Simulation summary

| compound | case | method | remark | initial-state energy (molecule next to the bond) referenced to the free gas and the bare glass [eV] |
|---|---|---|---|---|
| amorphous GeO2 | reaction Ge-O + HBr → Ge-Br + H-O of one molecule with one Ge-O bond, at one 1.74 Å bond picked for a low transition state, with the attacked Ge bonded to 4 O, and the leaving O to 2 Ge at an angle of 131° to the bond | PBE0-D3(BJ) on r²SCAN+rVV10 geometries | not checked against measurements; a learned potential made the glass | -0.16 |
| Al2SiO5 glass | reaction Si-O + HCl → Si-Cl + H-O of one molecule with one Si-O bond, for one representative 1.63 Å Si–O bond, attacked Si coordinated by 4 O, leaving O by 2 Si, Si–O–Si angle 137° | r²SCAN on r²SCAN+rVV10 geometries | not checked against measurements; a learned potential made the glass; other bonds change too; the search is unsure in glasses with a metal; includes a lasting rearrangement of the glass | 0.59 |
| amorphous Ta2O5 | reaction Ta-O + CH3OH → Ta-OCH3 + H-O of one molecule with one Ta-O bond, at one 2.11 Å bond picked as typical, with the attacked Ta bonded to 6 O, and the leaving O to 3 Ta at angles of 104° and 127° to the bond | r²SCAN+rVV10 | not checked against measurements; a learned potential made the glass; other bonds change too; the search is unsure in glasses with a metal; includes a lasting rearrangement of the glass | 1.30 |
| Hf2Si2O5N2 glass | reaction Hf-O + H2 → Hf-H + H-O of one molecule with one Hf-O bond, single typical site: bond length 2.17 Å, Hf under attack with 6 O and 1 N neighbors, departing O with 1 Si and 2 Hf neighbors at 98° and 121° to the bond | r²SCAN on r²SCAN+rVV10 geometries | not checked against measurements; a learned potential made the glass; the search is unsure in glasses with a metal | 0.39 |
| silicon-rich hydrogenated amorphous silicon nitride (SiN:H) with 13% H (modelled as Si52N56H16) | reaction Si-Si + H2 → Si-H + H-Si of one molecule with one Si-Si bond, at one 2.37 Å bond picked for a low product, with the attacked Si bonded to 3 N and 1 Si, and the leaving Si to 3 N and 1 Si at angles of 98°, 98° and 117° to the bond | r²SCAN on r²SCAN+rVV10 geometries | not checked against measurements; the glass is a bond-switching model | 0.05 |
| GeSe glass | reaction Ge-Ge + H2S → Ge-SH + H-Ge of one molecule with one Ge-Ge bond, breaking one 2.6 Å bond picked to give a low-energy transition state, where the target Ge bonds to 2 Se and 1 Ge and the outgoing Ge to 2 Se and 2 Ge, making angles of 103°, 110° and 127° with the bond being broken | r²SCAN+rVV10 | not checked against measurements; a learned potential made the glass; includes a lasting rearrangement of the glass | 0.36 |
| amorphous Na2Si2O5 | reaction Na-O + NH3 → Na-NH2 + H-O of one molecule with one Na-O bond, at one 2.27 Å bond picked for a low transition state, with the attacked Na bonded to 4 O, and the leaving O to 1 Si and 3 Na at angles of 88°, 120° and 139° to the bond | rev-vdW-DF2 on r²SCAN+rVV10 geometries | not checked against measurements; a learned potential made the glass; other bonds change too; the search is unsure in glasses with a metal; includes a lasting rearrangement of the glass | -0.66 |
| InGaZnO4 glass | reaction Ga-O + H2O → Ga-OH + H-O of one molecule with one Ga-O bond, single site picked for low TS energy, d(Ga–O) = 1.91 Å, attacked Ga coordination 5 O, leaving O coordination 2 Ga + 1 In, angles to the bond at that O = 104°, 105° | rev-vdW-DF2 on r²SCAN+rVV10 geometries | not checked against measurements; a learned potential made the glass; other bonds change too; the search is unsure in glasses with a metal | -0.99 |
| amorphous carbon-doped silicon oxide (SiCOH) with a methyl/Si molar ratio of unity (represented by Si22C22O33H66) | reaction Si-O + H2S → Si-SH + H-O of one molecule with one Si-O bond, single site chosen for a low-energy transition state: bond length 1.64 Å, Si under attack with 3 O and 1 C neighbors, departing O with 2 Si neighbors and a bond angle of 127° | r²SCAN on r²SCAN+rVV10 geometries | not checked against measurements; the glass is a bond-switching model | -0.18 |
| GeS2 glass | reaction S-S + CH3OH → S-OCH3 + H-S of one molecule with one S-S bond, single bond picked as typical, 2.05 Å, attacked S with S/Ge neighbour counts 1/1, leaving S with S/Ge counts 1/1, angle 93° to the bond | rev-vdW-DF2 on r²SCAN+rVV10 geometries | not checked against measurements; a learned potential made the glass | -0.27 |
| amorphous SiO2 of ordinary density, built by bond switching | reaction Si-O + HCl → Si-Cl + H-O of one molecule with one Si-O bond, at one 1.64 Å bond picked for a low transition state, with the attacked Si bonded to 4 O, and the leaving O to 2 Si at an angle of 113° to the bond | rev-vdW-DF2 on r²SCAN+rVV10 geometries | not checked against measurements; the glass is a bond-switching model | -0.25 |
| GeSe2 glass | reaction Ge-Se + HF → Ge-F + H-Se of one molecule with one Ge-Se bond, for one representative 2.37 Å Ge–Se bond, attacked Ge coordinated by 4 Se, leaving Se by 2 Ge, Ge–Se–Ge angle 98° | rev-vdW-DF2 on r²SCAN+rVV10 geometries | not checked against measurements; a learned potential made the glass | -0.39 |